When the reaction AlCl3(g) + NH2* → NH(AlCl2)* + HCl(g) (exchange with a surface group; the two bonds swap partners) at a surface In atom on otherwise adsorbate-free InN(101̄0) surface (H bonded to a neighbouring N, A = 1.61 nm² per cell) is calculated with RPBE//r²SCAN+rVV10 (remark: not checked against measurements; other bonds change too; the surface rearranged as it relaxed), the E(separated products) − E(separated reactants) is -0.65 eV, the reaction energy ΔE, separated reactants → adsorbed products (before desorption) is -1.02 eV and the desorption energy E_des (gaseous product) is 0.37 eV.

We ran HSE06 on a Zn atom occupying a Ga lattice site complexed with a Fe atom occupying a Ga lattice site (Zn_Ga–Fe_Ga) in β-gallium oxide in C2/m (charge -1, spin 5/2, on the Ga site with 4 O at a mean 1.84 Å and the Ga site with 6 O at a mean 2.00 Å, about C1 symmetry, nucleus: O with 2 Ga at 1.83 Å and 1 Fe at 1.97 Å, 1.97 Å from the atom with the most spin) and found that its site-projected net spin of p character (PAW sphere) is 0.074 electrons.

We ran rev-vdW-DF2 on the reaction SiF2I2* → SiF2I* + I* on Mo/Si-terminated tetragonal MoSi2(110) (remark: this method missed its lab check) and found that its activation energy (Ea) relative to the adsorbed reactant state is 0.05 eV and its TS energy vs. gas-phase reactant is -2.12 eV.

We ran HSE06 on Si on S's site in free-standing monolayer 1T-PtS2 (remark: the same atoms are lower as another defect; a charge is only barely stable; such values missed their lab check) and found that its (+/0) thermodynamic transition level above the valence band edge is 0.09 eV, its (+/0) thermodynamic transition level below the conduction band edge is 2.60 eV and its (+1/0) transition level referenced to vacuum is -6.92 eV.

When the aqueous scission of the silicon–oxygen bond in Si(OSiH₃)₂(OH)-OSiH₃ (a molecular model for SiO₂) by H₃PO₄ in the presence of H₃O⁺ (1 M pre-complexed etchant, +3 explicit H2O, associative route) is calculated with PBE0-D3(BJ)/SMD//B3LYP-D4 (remark: this method missed its lab check), the Gibbs free energy of the product complex relative to the separated reactants at 25 °C is 35.6 kJ mol⁻¹.

We ran RPBE on interstitial B at the Σ5 (310)[001] symmetric tilt grain boundary in fluorite CoSi2 (1.12 solute atoms per nm²) (remark: not checked against measurements; a lower structure may exist) and found that its segregation energy at the most favorable site relative to the corresponding bulk CoSi₂ site, negative if segregating is -1.03 eV.

We ran harmonic transition-state theory on r²SCAN+rVV10//rev-vdW-DF2 on the loss of one H atom from adsorbed N₂H₄ to the Mo(110) surface, leaving NH₂NH* and H*, at an iodine precoverage of 6.2 atoms per nm² (slab area 1.12 × 10⁻¹⁴ cm² per cell) (remark: the same calculation in rev-vdW-DF2 missed its lab check on clean surfaces' barriers; any barrier to entering the layer is left out) and found that its decadic logarithm of the reactive sticking coefficient at 300 °C in the absence of blocking by the layer is -0.2.

We ran optB88-vdW//rev-vdW-DF2 on the loss of one F atom from adsorbed RuOF₄ to the Ru(0001) surface, leaving RuOF₃* and F*, at an oxygen precoverage of 9.8 atoms per nm² (slab area 1.02 × 10⁻¹⁴ cm² per cell) (remark: the same calculation in rev-vdW-DF2 missed its lab check on clean surfaces' barriers; the barrier may be too high, as the path starts above the reactants' lowest state; the layer rearranges into a higher form than its reference, and a lower one may exist; the path may rise further; only an estimate, as no saddle converged) and found that its TS energy vs. gas-phase reactant is -1.29 eV.